{"compound": "CdKAs₃O₆", "space_group": "P3, no. 143", "system": "wavelength: 1064", "method": "at 1064 nm, r2SCAN carried to HSE06's gap by Miller's rule", "largest phase-matched effective d at 1064 nm [pm/V]": 10.68, "phase-matched d²/n³ at 1064 nm [pm²/V²]": 15.27, "powder's d at 1064 nm [pm/V]": 10.17, "largest d for like polarisations at 1064 nm [pm/V]": 14.81}